Computed values

Hafnium-site tantalum (site 1 of 2) in ordered Hf<sub>0.75</sub>Zr<sub>0.25</sub>S<sub>2</sub> (#164) (substituted fraction x = 1/9) was studied in r2SCAN+rVV10 (remark: doubtful: the moment doesn't fit the electron count, so bands are partly filled on this k-mesh), where its net magnetic moment of the simulation cell (spin only) equals 0.625 μ_B and its largest local spin magnetic moment μ<sub>spin</sub> equals 0.208 μ_B.
Within SevenNet-l3i5 (machine-learned potential), ordered Sr<sub>0.5</sub>Ca<sub>0.5</sub>MoO<sub>4</sub> (#82) is found to have an elastic constant C<sub>44</sub> of 25.36 GPa, a maximum phonon frequency at Γ (simulation cell) of 846.4 cm^-1, a Poisson's ratio (Voigt–Reuss–Hill average) of 0.314, a polycrystalline longitudinal sound velocity of 4.909 km/s, a transverse sound velocity v<sub>t</sub> of the polycrystalline aggregate of 2.558 km/s and a θ<sub>D</sub> from the mean sound velocity of 349.9 K.
Within PBEsol, the (001) surface of C54 TiSi<sub>2</sub> (#70) (4.3 Å thick film) is found to have a ⟨d<sub>NN</sub>⟩ of 2.472 Å, a slab thickness between the outermost nuclei of 2.206 Å and a smallest interatomic separation of 2.444 Å.
A neutral arsenic-on-indium antisite in InGaNAs (#160) (cell size N<sub>atoms</sub> = 28) was studied in PBE, where its density of states within about 0.4 eV of the Fermi energy equals 0.095 states/eV per atom.
Within PBE, the (100) surface of ordered Cd<sub>0.2</sub>Zn<sub>0.8</sub>S (#119) (5.9 Å thick film) is found to have a ⟨d<sub>NN</sub>⟩ of 2.332 Å, a slab thickness between the outermost nuclei of 4.333 Å and a smallest interatomic separation of 2.285 Å.
Within PET-OMat-S (machine-learned potential), a neutral vacant nitrogen site (next to 2 In and 4 Sc) in ordered Sc<sub>0.8</sub>In<sub>0.2</sub>N (#12) (30-atom simulation cell, with respect to the elemental phases) is found to have an energy of formation of 2.31 eV.
CdHg<sub>2</sub>SeTe<sub>2</sub> (#156) was studied in HSE06+D3(BJ), where its calculated gap between the highest occupied and lowest unoccupied levels equals 0.066 eV.
The (110) surface of Zr<sub>2</sub>CN (#123) (9.2 Å thick film) was studied in PET-MAD-S 1.6 (machine-learned potential), where its specific surface energy equals 1.61 J m⁻².